Calculated properties

r²SCAN+rVV10 run on ScNiGe (space group Pnma) finished: net magnetization = 0.0 μB/atom
r²SCAN run on TaCuGa (space group Cmcm) finished: average volume per atom = 14 Å³ per atom
r²SCAN run on LaTcSi3 (space group I4mm) finished: average volume per atom = 19 Å³ per atom
the Wannier-Mott model (on r²SCAN's masses and permittivity) run on Sn₂TeCl₂ (space group P3̄m1) finished: Wannier-Mott exciton radius = 16.4 Å, exciton binding energy Eb (Wannier–Mott model) = 0.050 eV
GGA-PBE run on Na₃Ag₃As₂ (space group R3̄m) finished: formation energy = -0.3 eV per atom
r²SCAN+rVV10 run on MnGe₃Se₄ (space group R3m) finished: average volume per atom = 22 Å³ per atom
r²SCAN+rVV10 run on SiO₂ (space group Pmn2₁) finished: total (electronic + ionic) dielectric constant = 4 [experiment: SiO2 (phase not stated): static permittivity = 3.9]
r²SCAN+rVV10 run on CsScBr₃ (space group P6₃/mmc) finished: crystal density = 4.36 g/cm3, E_compound − E_competing phases = -3 meV/atom, cohesive energy of the solid = 3.83 eV per atom, N(EF) = 0.38 per eV per atom
G0W0@r²SCAN (with r²SCAN's spin-orbit coupling added) run on LiZnPS₄ (space group I4̄) finished: theoretical lowest direct G₀W₀ quasiparticle gap including SOC = 4.99 eV, theoretical offset of the smallest direct gap above the band gap in G0W0 with SOC = 0.42 eV
isotropic Eliashberg theory in PBEsol run on Ba4AgPbP (space group P4/mmm) finished: isotropic Migdal–Eliashberg critical temperature = 0.0 K
r²SCAN run on Na₂GeS₃ (space group Cmc2₁) finished: average volume per atom = 25 Å³ per atom
GGA-PBEsol run on Sr₂Cd (space group I4/mmm) finished: ω_log = 8.1 meV, λ × mean-squared phonon energy = 19 meV²
r²SCAN+D4 run on ordered Ga₀.₅Al₀.₅Cl₂ (space group I4̄2m) finished: formation energy = -1.5 eV per atom
r²SCAN run on LaNiGe (space group P6₃/mmc) finished: formation energy = -0.7 eV per atom
GGA-PBE run on Li₂MgIrGe (space group R3m) finished: formation energy = -0.4 eV per atom
r²SCAN+rVV10 run on L12 Ti₃Hg finished: net magnetization = 1.0 μB/atom